Calculated properties

reduced-density amorphous InGaZnO4 (ρ = 5.24 g cm⁻³), O atom (bonded to 2 In and 2 Zn; 2.55 Å from the defect) at interstitial H (charge -1; as H on metal; nearest metals In at 1.8 Å, Zn at 2.0 Å, Zn at 2.4 Å, Zn at 2.5 Å and In at 3.2 Å) by HSE06 on r²SCAN geometries (remark: such values missed their lab check; a learned potential made the glass; usually not the lowest form at this charge) → C_Q (e²qQ/h) of ¹⁷O 2.20 MHz